Simulation summary

At the mBEEF level, SnSi7GeC [Cm] (remark: doubtful: it includes the strain energy of another functional's geometry) shows a mixing energy relative to SnSi₈C and SnGe₈C in the Cm structure of -9.763 meV/atom. At the DFT (PBEsol) level, SnSi₄Ge₄C [Cm] (remark: doubtful: two programs disagree under PBEsol) shows a mixing energy relative to SnSi₈C and SnGe₈C in the Cm structure of -19.54 meV/atom.